DFT results

According to LAK ΔSCF on r2SCAN geometries, a Ga atom (with a share of the trapped electrons; neighbours O at 1.81, 1.85 and 1.89 Å; nearest metal Zn at 2.59 Å; 1.56 Å from the defect) at an O vacancy (charge 0; the missing O was bonded to 1 In, 1 Ga and 1 Zn; nearest metals Ga at 1.6 Å, In at 1.8 Å, Zn at 1.9 Å, Zn at 3.1 Å and Zn at 3.1 Å) in amorphous InGaZnO4 with a low mass density of 5.53 g cm⁻³ (remark: not checked against measurements; a learned potential made the glass; includes a lasting rearrangement of the glass) has a ΔEB(Ga 2p) with respect to the pristine-film Ga average of -0.64 eV.
At the HSE06 ΔSCF on r2SCAN geometries level, the (F_O–Va_O) defect complex in beta-gallium sesquioxide (charge +1, on the O site with 3 Ga at 1.84 to 1.94 Å, atom: Ga with 2 O at 1.87 to 1.89 Å, 1 F at 2.05 Å and 1 Ga at 2.49 Å, 1.5 Å from the defect) (remark: such values missed their lab check, which had only other elements) shows a Ga 2p core-level shift relative to the same site in the perfect crystal of 0.48 eV and a Ga 2p core-level binding energy shift relative to the average over Ga sites in the perfect crystal of 0.53 eV.